compound, symmetry, case, experiment, theory, remark, result
tetragonal In2 Pd1, "I4/mmm, #139", -, -, GGA-PBEsol, -, calculated band gap 0.00 eV
NiCu2Al3, -, "(10-10) film, about 7 Å thick ({211} on the underlying cubic axes)", -, GGA-PBE, -, density of states within about 0.2 eV of the Fermi level 0.401 states/eV per atom
L10 FePd, -, "(1 1 0)-oriented surface, 3.8 Å thick layer", -, MEAM (force field), -, surface energy 2.02 J/m2
orthorhombic Al2 Au1 In1 P4, "Pmm2, #25", "neutral P vacancy (next to 2 Al and 2 Au), 32 atoms per supercell", -, GGA-PBEsol, -, density of states within about 0.4 eV of the Fermi level 0.255 states/eV per atom
alpha-NaS, -, "(10-10)-oriented surface, 11.0 Å thick layer", -, GGA-PBEsol, -, electron affinity 3.52 eV
MoP, P-6m2, "(11-20) surface, 8.1 Å film", -, optB88-vdW, -, work function 4.80 eV
orthorhombic Si8 Ta1 Ti1 Zr2, "C222, #21", -, -, PET-OMat-S (machine-learned potential), -, volume 15.6 Å³/atom
trigonal Al2 Si2 Sr1, "P-3m1, #164", "neutral N in an interstitial position, relative to the pure elements, supercell of 45 atoms", -, GGA-PBE, -, formation energy -0.07 eV
rhombohedral Ge2 Si1 Sn1, "R3m, #160", "neutral Sn vacancy, 28 atoms per supercell", -, revPBE, -, density of states within about 0.4 eV of the Fermi level 0.242 states/eV per atom
rhombohedral WS2, -, "free-standing 2D crystal, 2L", -, PET-OMAD-S+D3(BJ) (machine-learned potential), -, cleavage energy 0.95 J/m2
monoclinic Ge2 Nb1 Si2 Ti1, "C2, #5", "W atom occupying a Nb lattice site, 16.7% W-doped", -, GGA-PBEsol, -, density of states within about 0.4 eV of the Fermi level 0.329 states/eV per atom
monoclinic Au1 Br3 Rb1, "C2/m, #12", -, -, SevenNet-0+D3(BJ) (machine-learned potential), -, formation energy -1.06 eV/atom
monoclinic Al2 Ga2 O8 Sn1, "C2/m, #12", "P atom occupying an O lattice site (next to 2 Al and 1 Sn), 12.5% P-doped", -, GGA-PBE, -, lattice constant a 11.81 Å; lattice constant b 3.053 Å; lattice constant c 9.879 Å; mean distance from the doped site to its 3 nearest neighbours 2.622 Å; change in volume per atom 10.46 %
monoclinic Mo1 S2 Se2 W1, "Cm, #8", "free-standing 2D crystal, 1L", -, optB88-vdW, doubtful, hole mass (harmonic mean over directions) 3.537 m_e
trigonal Pt3 S1 Se5, "P3m1, #156", "Cl atom occupying a Se lattice site (site 4 of 5), 5% Cl-doped", -, r2SCAN meta-GGA, -, density of states within about 0.4 eV of the Fermi level 0.250 states/eV per atom
TiGeSi, F222, "(110) surface, 8.5 Å film", -, AM05, doubtful: it includes the strain energy of another functional's geometry, surface energy 2.14 J/m2
As2Te3, C2/m, "O substituting for As (6-fold site), 8.33% O", -, PBE+D3(BJ), -, calculated gap between filled and empty levels 0.000 eV
L12 Pt3Al, -, "(1 1 1)-oriented surface, 6.7 Å thick layer", -, SevenNet-0 (machine-learned potential), -, surface energy 1.47 J/m2
rhombohedral Pt3 Se5 Te1, "R3, #146", -, -, PBE+D3(BJ), -, density 9.947 g/cm³; mean distance to the nearest neighbour 2.546 Å; lattice constant a 6.617 Å; lattice constant c 14.63 Å; mean distance from Se to its 3 nearest neighbours 2.540 Å; mean distance from Te to its 3 nearest neighbours 2.644 Å
hexagonal Ni1 Te2 Zr6, "P-62m, #189", "Hf atom occupying a Zr lattice site (14-fold site), 5.56% Hf-doped", -, AM05, -, density of states within about 0.4 eV of the Fermi level 0.690 states/eV per atom
tetragonal ZrO2, -, "(1 0 0)-oriented surface, 12.7 Å thick layer", "bulk ZrO2 (tetragonal, P42/nmc): band gap 5.8 eV", GGA-PBE, -, calculated band gap 3.32 eV
beta-Si3N4, -, "(0001)-oriented surface, 4.4 Å thick layer", -, DFT-LDA, -, ionization energy 6.10 eV
hexagonal MoTe2, -, "free-standing 2D crystal, 1L", -, r2SCAN meta-GGA, doubtful: it includes the strain energy of another functional's geometry, formation energy -0.31 eV/atom
tetragonal Hf1 O6 Pb2 Ti1, "P4mm, #99", -, -, GGA-PBEsol, -, volume 13.3 Å³/atom